With HSE06@PBE, we obtain for SiGe2N4 (P21/m) (+3% biaxial strain in the (010) plane, other dimensions held) a computed lowest direct bandgap of 3.599 eV.

Calculations on orthorhombic Pd3Nb2S8 (Pbam, orthorhombic) (-0.75% biaxial strain in the (001) plane) with GGA-PBE yield a volume of 21.2 Å³/atom.

Calculations on tetragonal LiCoNbO4 (P4322, tetragonal) with HSE03 yield a magnetization M of 0.43 μB/atom.

With MACE-MPA-0 (machine-learned potential), we obtain for a 2D sheet of Ta3TiSe8 a heat of formation of -0.88 eV/atom.